DFT results

According to r²SCAN+rVV10, PtRhAc4Br2 [#10] has a DOS(EF) (with SOC) of 0.53 per eV per atom.
According to DFT (r2SCAN), Ba2Ta6O15(SeO3)2 [C2/m] has a K/G of 2.54, a longitudinal wave speed cL of 5.59 km/s, a vt of 2.84 km/s, a Debye sound velocity vD of 3.18 km/s, a Debye temperature (ΘD) of 388 K and a κL,min of 1.1 W/(m·K).